Tl₂HgI₄ [P2₁]; r2SCAN; magnetic moment 0.0 μB/atom
NaAlI₄ [F222]; PBE; magnetic moment 0.0 μB/atom
Ti₂SnB [R-3m]; BEEF-vdW; magnetic moment 0.0 μB/atom
YCrAs₂ [R-3m]; PBE; magnetic moment 0.7 μB/atom
LiSrZr₂F₁₁ [C2/m]; r2SCAN; magnetic moment 0.0 μB/atom
HgPdF₄ [I4/mcm]; r2SCAN; magnetic moment 0.0 μB/atom
MnSO₄ [Pmn2₁]; HSE06; magnetic moment 0.0 μB/atom
Be2Al2S5 [C2/c]; r2SCAN+rVV10; magnetic moment 0.0 μB/atom
NaCu₄Sb₂ [R-3m]; r2SCAN; magnetic moment 0.0 μB/atom
Ta₄ReNi₄Os [P4mm]; PBE; magnetic moment 0.0 μB/atom
Ba₂TiSnN₄ [P4/nmm]; r2SCAN; magnetic moment 0.0 μB/atom
V₁₁FeB₈ [P2/m]; r2SCAN; magnetic moment 0.1 μB/atom
BaV(BO₃)₂ [R-3]; r2SCAN+U; magnetic moment 0.1 μB/atom
GdLuCu₂Se₄ [P2₁/m]; r2SCAN+rVV10; magnetic moment 0.0 μB/atom
KMnAlAs₂ [I-4m2]; r2SCAN; magnetic moment 0.0 μB/atom
BaLa(BO3)(CO3) [P21/m]; r2SCAN; magnetic moment 0.0 μB/atom
TiSI [Pmmn]; r2SCAN+rVV10; magnetic moment 0.0 μB/atom
ScPt₂Ga [Cmcm]; r2SCAN; magnetic moment 0.0 μB/atom
HfRhSn [P-62c]; PBE; magnetic moment 0.0 μB/atom
CaSeO₃ [P4₁]; r2SCAN; magnetic moment 0.0 μB/atom
LiTi₂F₆ [F222]; r2SCAN+U; magnetic moment 0.0 μB/atom
SiPN₃ [Cc]; HSE06; magnetic moment 0.0 μB/atom
Na₃Mn₂FeSb₃ [Cmme]; r2SCAN; magnetic moment 0.0 μB/atom
Ca₂Ir₂Si [C2/c]; r2SCAN; magnetic moment 0.0 μB/atom
Li2CoSi3 [R-3m]; r2SCAN; magnetic moment 0.0 μB/atom
CsPO₃ [P2₁]; r2SCAN; magnetic moment 0.0 μB/atom
Tl₂PdCl₄ [P4/mmm]; PBE; magnetic moment 0.0 μB/atom
Ni₃Fe₃Se₅S₃ [Cm]; r2SCAN; magnetic moment 0.0 μB/atom
CoF₂ [P4₂/mnm]; r2SCAN+rVV10; magnetic moment 0.0 μB/atom
Na4Mn3As2Se2 [Cmm2]; r2SCAN (remark: the magnetic order is undecided); magnetic moment 0.5 μB/atom
CsF₃ [P4/mmm]; r2SCAN+rVV10; magnetic moment 0.0 μB/atom
BeSbF₅ [P-1]; r2SCAN+rVV10; magnetic moment 0.0 μB/atom